| Crystal | Symmetry | System | Method | Vacuum work function [eV] |
|---|---|---|---|---|
| (1 1 1) cubic CuNiCr4Se8 surface | F-43m | top layer Cr, then Ni | r2SCAN | 4.04 |
| TmCo2B2C | I4/mmm | (001) surface, ending in TmC over B | r2SCAN | 3.62 |
| (1 1 0) tetragonal Ta2FeB2 surface | P4/mbm | top layer B, then Ta2B2 | r2SCAN | 4.92 |
| (0001) hexagonal Tb5Si3B surface | P6_3/mcm | top layer Tb2B, then Tb3Si3 | r2SCAN | 2.17 |